DFT results

Crystal & Symmetry & Case & Theory & Remark & Electron effective mass m* [mₑ] & measured \\
\hline
ordered Ga0.5Al0.5P & P3m1 & +1.5% uniaxial strain along [11-20] & DFT (PBE) & - & 0.40 & - \\
Ga8Se5S3 & P3m1 & - & PBE+D3(BJ) & - & 0.18 & - \\
TiO2 & P3_221 & on the lattice of GeO2 & GLLB-SC & doubtful & 3.87 & unstrained TiO2 (anatase, I41/amd): electron mass = 1 m_e (single crystal) \\
alpha-Cs3Sb2Cl9 & P321 & at 6 GPa & LAK & - & 0.40 & - \\
KCu2BN2 & I4/mmm & - & r2SCAN meta-GGA & - & 0.48 & - \\
Ag2SiO3 & Cmcm & - & r2SCAN meta-GGA & - & 0.69 & - \\
rhombohedral double perovskite Ba2BiTaO6 & - & -1% uniaxial strain along [0001] & DFT (PBEsol) & - & 0.48 & - \\
ScLaO3 & R3c & - & DFT (PBEsol) & - & 2.62 & - \\
AlBiFe2O6 & R3 & +1.5% uniaxial strain along [0001], other dimensions held & SCAN & - & 1.77 & - \\
ordered AlAs0.875Sb0.125 & Pm & +2.4% uniaxial strain along [010], other dimensions held & TPSS & - & 0.29 & - \\
Li7Mn4RhO12 & C2 & - & r2SCAN meta-GGA & - & 2.36 & - \\
InS & - & sheet, +0.75% uniaxial strain in its plane, at right angles to a shortest lattice vector & DFT (PBEsol) & - & 0.23 & - \\